First-principles data

According to r2SCAN+rVV10, a film of tetragonal Ga₂AsP(001) [zincblende (100)] on orthorhombic Bi₂GeO₅(100) has a shortest interatomic distance across the interface of 1.59 Å. According to r2SCAN+rVV10, a film of TaN(101̄0) [P6̄2m] on orthorhombic Bi₂GeO₅(110) has a shortest interatomic distance across the interface of 1.92 Å and an interface dipole potential of 1.81 eV. According to r2SCAN+rVV10, a film of hexagonal WN(101̄0) on spinel MgIn₂S₄(100) has a shortest interatomic distance across the interface of 2.09 Å and an interface dipole potential of 0.08 eV. According to r2SCAN+rVV10, a film of trigonal SiO₂(101̄0) on rhombohedral ZnPtF₆(011̄2) has a shortest interatomic distance across the interface of 1.71 Å and an interface dipole potential of 0.89 eV. At the r2SCAN+rVV10 level, a film of tetragonal NbAs(001) on cubic SrS(100) shows a shortest interatomic distance across the interface of 3.27 Å and an interface dipole potential of 0.59 eV. According to r2SCAN+rVV10, P41212 MgAs4(100) on R3c BiAlO3(11-20) has a shortest interatomic distance across the interface of 1.78 Å. According to r2SCAN+rVV10, a film of TaN(101̄0) [P6̄2m] on rhombohedral TlBiS₂(011̄2) has a shortest interatomic distance across the interface of 2.38 Å. According to r2SCAN+rVV10, P21/m NbSe3(001) on R3m GeTe(11-20) has a shortest interatomic distance across the interface of 2.69 Å and an interface dipole potential of 0.56 eV. At the r2SCAN+rVV10 level, Fd-3m TiW(100) [bcc (100)] on Cm B4C(010) shows a shortest interatomic distance across the interface of 2.09 Å and an interface dipole potential of -0.83 eV. According to r2SCAN+rVV10, Pnma SrNbO3(101) on F-43m BN(100) has a shortest interatomic distance across the interface of 1.39 Å. At the r2SCAN+rVV10 level, Im-3m Cr(111) on P63/mmc Ti2AlC(0001) shows a shortest interatomic distance across the interface of 2.50 Å. At the r2SCAN+rVV10 level, a film of hexagonal CuS(0001) on cubic Rb₂Se(111) shows a shortest interatomic distance across the interface of 3.26 Å and an interface dipole potential of 2.59 eV.